DFT results

Calculations on the (10-13) surface of YI2 (P-3m1) with r²SCAN+rVV10 yield a vacuum work function of 3.69 eV.

With r²SCAN+rVV10, we obtain for Na2MgSnSe4 (I-42m) a Wulff-averaged surface energy of 0.37 J m-2, a largest {hkl} Wulff area fraction of 38 %, an equilibrium morphology flatness of 1, a Wulff shape elongation of 2.23, a sphericity of the Wulff shape of 0.86 and a 5 nm particle formation energy of -0.969 eV atom⁻¹.